Computed values

perovskite cell of 8 BaZrO3 units with 1 of its barium atoms replaced by zinc, relaxed to zero stress, space group P1, pseudocubic lattice a ≤ b ≤ c by GGA-PBEsol (remark: not checked against measurements; includes local shifts around the defects) -> average polar displacement of Zr along a 0.012 angstrom, average Zr polar off-centering along b 0.046 angstrom, mean polar off-centring of zirconium along the c axis 0.062 angstrom
perovskite BaZrO3 with 1 In for Zr and 1 F for O in 8 formula units, lowest arrangement found, stress-free, space group Pm, pseudocubic axes a ≤ b ≤ c by r²SCAN+rVV10 (remark: not checked against measurements; its symmetry isn't settled; includes local shifts around the defects) -> average polar displacement of Zr along a 0.000 angstrom, average Zr polar off-centering along b 0.000 angstrom, mean polar off-centring of zirconium along the c axis 0.021 angstrom
perovskite SrZrO3 with 2 Na for Sr and 1 O vacancy in 8 formula units, lowest arrangement found, stress-free, space group Pm, pseudocubic axes a ≤ b ≤ c by DFT-LDA (remark: not checked against measurements; includes local shifts around the defects) -> average polar displacement of Zr along a 0.029 angstrom, average Zr polar off-centering along b 0.017 angstrom, mean polar off-centring of zirconium along the c axis 0.000 angstrom
perovskite BaZrO3 with 2 Nd for Ba and 1 Ba vacancy in 8 formula units, lowest arrangement found, stress-free, space group Pmm2, pseudocubic axes a ≤ b ≤ c by DFT-LDA (remark: not checked against measurements; includes local shifts around the defects) -> average polar displacement of Zr along a 0.074 angstrom, average Zr polar off-centering along b 0.000 angstrom, mean polar off-centring of zirconium along the c axis 0.000 angstrom